When the homogeneous gas-phase silylation step TaBr5 + SiH2Cl2 → Ta(SiHCl2)Br4 + HBr is calculated with ωB97M-V//ωB97X-D3(BJ) (remark: not checked against measurements), the ΔH‡(298 K) relative to separated reactants on the singlet surface is 138.8 kJ/mol.
When the gas-phase reaction GeH3(vinyl) → GeH4 + C2H2 is calculated with ωB97M(2)//PBE0-D3(BJ) (remark: not checked against measurements), the enthalpy of activation, ΔH‡, at T = 298 K for one step is 388.8 kJ/mol.
When the gas-phase reaction InMe2(nPr) → InHMe2 + propene is calculated with ωB97M-V//PBE0-D3(BJ) (remark: not checked against measurements), the enthalpy of activation, ΔH‡, at T = 298 K for one step is 142.2 kJ/mol, the GTS − G_reactants at 298 K and 1 bar, single step is 148 kJ/mol, the GTS − G_reactants at 500 K and 1 bar, single step is 151 kJ/mol and the GTS − G_reactants at 700 K and 1 bar, single step is 152 kJ/mol.
When the gas-phase reaction Zr(NHMe)4 → ZrH(NHMe)3 + HN=CH2 is calculated with PBE0-D3(BJ)//ωB97M-V (remark: not checked against measurements; the saddle lies below the separated products), the enthalpy of activation, ΔH‡, at T = 298 K for one step is 170.2 kJ/mol.
When the gas-phase reaction CrO2Cl2 + NH3 → CrO2Cl(NH2) + HCl is calculated with CCSD(T)//PBE0-D3(BJ) (remark: not checked against measurements; the program warned about an electronic state; the barrier from the reactants' complex may be much higher), the HTS − ΣH(separated reactants) at 298 K, one step is 72.9 kJ/mol.
We ran r2SCAN-D4//ωB97X-D3(BJ) on the gas-phase oxidative addition Ir(C2H4)Cp + CH3OH → IrH(C2H4)(CH3O)Cp (remark: the same calculation in ωB97M-V missed its lab check on activation energies) and found that its ΔH‡(298 K) relative to separated reactants on the singlet surface is -32.1 kJ/mol.
When the gas-phase reaction Cd(OMe)2 → CdH(OMe) + HCHO is calculated with CCSD(T)//PBE0-D3(BJ) (remark: not checked against measurements), the enthalpy of activation, ΔH‡, at T = 298 K for one step is 149.2 kJ/mol.
We ran r2SCAN-D4//PBE0-D3(BJ) on the gas-phase reaction MoF5 + NH3 → MoF4(NH2) + HF (remark: not checked against measurements; the reactants first form a complex; the barrier from the reactants' complex may be much higher) and found that its HTS − ΣH(separated reactants) at 298 K, one step is -8.3 kJ/mol.
We ran ωB97M-V//PBE0-D3(BJ) on the gas-phase reaction RhO2 → Rh + O2 (remark: this method missed its lab check on main-group barriers; unsure, as CCSD(T) disagrees; spin-contaminated) and found that its ΔH‡ at 298 K for one step is 269.4 kJ/mol.
When the gas-phase reaction SiHMe(OEt)2 + HF → SiMeF(OEt)2 + H2 is calculated with ωB97M-V//PBE0-D3(BJ) (remark: not checked against measurements; the barrier from the reactants' complex may be much higher), the HTS − ΣH(separated reactants) at 298 K, one step is 93.9 kJ/mol, the one-step Gibbs activation energy at 298 K and 1 bar with respect to the free reactants is 139 kJ/mol, the one-step Gibbs activation energy at 500 K and 1 bar with respect to the free reactants is 171 kJ/mol and the one-step Gibbs activation energy at 700 K and 1 bar with respect to the free reactants is 202 kJ/mol.
We ran RPBE//PBE0-D3(BJ) on the gas-phase reaction Al(C2H5)2F → AlH(C2H5)F + C2H4 (remark: the same calculation in ωB97M-V missed its lab check on main-group barriers) and found that its ΔH‡ at 298 K for one step is 129.1 kJ/mol.
We ran ωB97M(2)//PBE0-D3(BJ) on the gas-phase reaction Hf(OtBu)4 + NH3 → Hf(NH2)(OtBu)3 + tBuOH (remark: not checked against measurements; the saddle lies below the separated products; the barrier from the reactants' complex may be much higher) and found that its HTS − ΣH(separated reactants) at 298 K, one step is 32.9 kJ/mol.
We ran r2SCAN-D4//PBE0-D3(BJ) on the gas-phase reaction RuCp2 + H2 → RuCpH + CpH (remark: not checked against measurements; the saddle lies below the separated products; oxidative addition wasn't searched) and found that its HTS − ΣH(separated reactants) at 298 K, one step is 182.2 kJ/mol.
When the gas-phase reaction Hf(CH3O)3Cp + SiH3OH → Hf(OSiH3)(CH3O)3 + CpH (second reactant: a molecular model of a lone silanol, in its smallest model; surface modeled: silica) is calculated with r2SCAN-D4//ωB97X-D3(BJ) (remark: not checked against measurements), the ΔH‡(298 K) relative to separated reactants on the singlet surface is 23.3 kJ/mol.
When the gas-phase reaction Si(iPr)(OMe)3 → SiH(OMe)3 + propene is calculated with r2SCAN-D4//PBE0-D3(BJ) (remark: not checked against measurements), the enthalpy of activation, ΔH‡, at T = 298 K for one step is 324.2 kJ/mol.
We ran ωB97M-V//ωB97X-D3(BJ) on the bimolecular oxidative-addition reaction between RhCl(PF3)2(g) and HCl(g) producing RhHCl2(PF3)2(g) (remark: this method missed its lab check on activation energies) and found that its ΔH‡(298 K) relative to separated reactants on the singlet surface is -9.9 kJ/mol.
We ran PW6B95-D3(BJ)//ωB97X-D3(BJ) on the gas-phase oxidative addition Ir(MeCp) + H2O → IrH(MeCp)(OH) (remark: the same calculation in ωB97M-V missed its lab check on activation energies; strong spin-orbit coupling is left out) and found that its ΔH‡(298 K) relative to separated reactants on the singlet surface is -59.7 kJ/mol.
We ran PW6B95-D3(BJ)//ωB97X-D3(BJ) on the gas-phase reaction SiCl(CH3)3 + cyclo[OSiH2OSiH2] → Si(CH3)3(OSiH2OSiH2Cl) (second reactant: a molecular model of a siloxane ring of two Si; surface modeled: silica) (remark: not checked against measurements) and found that its ΔH‡(298 K) relative to separated reactants on the singlet surface is 62.5 kJ/mol.
We ran ωB97M-V on the gas-phase reaction SiCl3OH → SiCl2O + HCl (remark: this method missed its lab check on main-group barriers; the saddle lies below the separated products) and found that its ΔH‡ at 298 K for one step is 250.8 kJ/mol and its activation entropy at 298 K and 1 bar (one step) is -1 J/(mol K).
We ran r2SCAN-D4//ωB97X-D3(BJ) on the gas-phase abstraction Ir(EtCp)(cod) + OH → Ir(cyclo[CH2CH2CHCHCH2CHCHCH])(EtCp) + H2O (cod: 1,5-cyclooctadiene) (remark: the same calculation in ωB97M-V missed its lab check on activation energies) and found that its doublet TS enthalpy relative to isolated reactants (T = 298 K) is -44.2 kJ/mol.
When the vapor-phase conversion of RhCl(CO)2 and CH3 into Rh(CO)2 and CH3Cl by an abstraction mechanism is calculated with CCSD(T)//ωB97X-D3(BJ) (remark: the same calculation in ωB97M-V missed its lab check on activation energies; its basis overbinds saddles with such heavy atoms, so the barrier is probably too low), the doublet TS enthalpy relative to isolated reactants (T = 298 K) is 35.2 kJ/mol.
We ran rev-vdW-DF2//PBE0-D3(BJ) on the gas-phase reaction Ir(EtCp)(chd) → Ir(CH3)(chd) + cyclo[C(CH2)CHCHCHCH] (chd: 1,3-cyclohexadiene) (remark: the same calculation in ωB97M-V missed its lab check on main-group barriers; the saddle lies below the separated products) and found that its ΔH‡ at 298 K for one step is 281.2 kJ/mol.
We ran PBE0-D3(BJ) on the gas-phase reaction SiH3(SH) → SiH2 + H2S (remark: not checked against measurements; the saddle lies below the separated products) and found that its enthalpy of activation, ΔH‡, at T = 298 K for one step is 248.3 kJ/mol and its entropy of activation at 298 K and 1 bar (one step) is 9 J/(mol K).
We ran ωB97M(2)//PBE0-D3(BJ) on the gas-phase reaction AlH2(NHtBu) → AlH + tBuNH2 (remark: not checked against measurements) and found that its enthalpy of activation, ΔH‡, at T = 298 K for one step is 287.5 kJ/mol.